Calculations on Ni at the Σ11 (113)[1-10] symmetric tilt grain boundary in fcc Rh (substituting for Rh, 1.19 solute atoms per nm²) with PBEsol + Landauer transport (remark: the same calculation in r2SCAN missed its lab check on pure metals' clean boundaries; what a magnetic solute adds depends strongly on the functional; the functionals differ on the solute's moment; may not be converged; its magnetic state is unsure) yield an AR_↑ of 0.434 fΩ m² and a spin-down resistance-area product of 0.434 fΩ m².

With LDA + Landauer transport, we obtain for Mn at the Σ9 (221)[1-10] symmetric tilt grain boundary in fcc Cu (substituting for Cu, 1.3 solute atoms per nm²) (remark: the same calculation in r2SCAN missed its lab check on pure metals' clean boundaries; the functionals differ widely on the added resistance; what a magnetic solute adds depends strongly on the functional; may not be converged) an AR_↑ of 0.496 fΩ m² and a spin-down resistance-area product of 0.641 fΩ m².